Computed values

crystal & space group & case & theory & remark & result \\
\hline
hexagonal Ga2S3 & - & cadmium atom occupying a gallium lattice site (site 2 of 2), 1 in 12 & LDA & - & net magnetic moment of the simulation cell (spin only) 1 μB; largest on-site spin moment 0.509 μB \\
alpha-MoTe2 & - & aluminum atom occupying a molybdenum lattice site, 1 in 8 & SCAN+rVV10 & doubtful: the moment doesn't fit the electron count, so bands are partly filled on this k-mesh & net magnetic moment of the simulation cell (spin only) 2.745 μB; largest on-site spin moment 0.737 μB \\
tetragonal AgInS2 & - & rhodium atom occupying a silver lattice site, 12.5% Rh & LDA & doubtful: the moment doesn't fit the electron count, so bands are partly filled on this k-mesh & net magnetic moment of the simulation cell (spin only) 1.111 μB; largest on-site spin moment 0.647 μB \\
fergusonite LaNbO4 & C2/c & rhenium atom occupying a niobium lattice site, 1 in 4 & PBEsol & - & net magnetic moment of the simulation cell (spin only) 2 μB \\
FeF3 & I41/amd & magnesium atom occupying an iron lattice site, 1 in 8 & PBEsol & doubtful: the moment doesn't fit the electron count, so bands are partly filled on this k-mesh & net magnetic moment of the simulation cell (spin only) 4.667 μB; largest on-site spin moment 3.947 μB \\
SrCaTi2O6 & I-42m & neutral titanium vacancy, 40-atom cell & LDA & - & net magnetic moment of the simulation cell (spin only) 3.99 μB; largest on-site spin moment 0.424 μB \\
Mn4SnO8 & C2/m & phosphorus atom occupying an oxygen lattice site (site 2 of 3), 1 in 16 & r2SCAN+rVV10 & not the ground state & net magnetic moment of the simulation cell (spin only) 33 μB; largest on-site spin moment 4.336 μB \\
delafossite ScCuO2 & R-3m & calcium atom occupying a scandium lattice site, 1 in 7 & r2SCAN & - & net magnetic moment of the simulation cell (spin only) 1 μB; largest on-site spin moment 0.136 μB \\
NaAsS2 & Cc & chlorine atom occupying a sulfur lattice site (4-fold site), 1 in 16 & r2SCAN & - & net magnetic moment of the simulation cell (spin only) 1 μB; largest on-site spin moment 0.311 μB \\
SrHfO3 & Cmcm & In substituting for Sr (4-fold site), 1 in 8 & TASK & - & net magnetic moment of the simulation cell (spin only) 0.997 μB; largest on-site spin moment 0.445 μB \\
chalcopyrite AgGaSe2 & - & iron atom occupying a gallium lattice site, 10% Fe & LDA & - & net magnetic moment of the simulation cell (spin only) 4.999 μB; largest on-site spin moment 3.591 μB \\
NaMoTl2F6 & Fm-3m & zinc atom occupying a thallium lattice site, 1 in 8 & r2SCAN & - & net magnetic moment of the simulation cell (spin only) 11 μB; largest on-site spin moment 2.354 μB \\